Simulation summary

Formula & System & Method & Remark & log10(r$_{net}$ / s⁻¹) per site at 150 °C, competing reactions neglected & log10(r$_{net}$ / s⁻¹) per site at 250 °C, competing reactions neglected & log10(r$_{net}$ / s⁻¹) per site at 350 °C, competing reactions neglected & log10(r$_{net}$ / s⁻¹) per site at 450 °C, competing reactions neglected \\
\hline
dehydrated amorphous SiO$_2$ with 1.4 free OH groups per nm² and strained, exposed Si atoms & reaction SiH4 → SiH3* + H* (opening one of the surface's Si-O bonds), 1.45 nm² periodic slab, gas held at 10 Pa & transition-state theory on rev-vdW-DF2//r²SCAN+rVV10 & this method missed its lab check on sticking probabilities; one patch of a glass that a learned potential made; the product can fall back, so it assumes a further step that takes 1 s; the slab has a lower form & -0.7 & -0.4 & -1.4 & -2.7 \\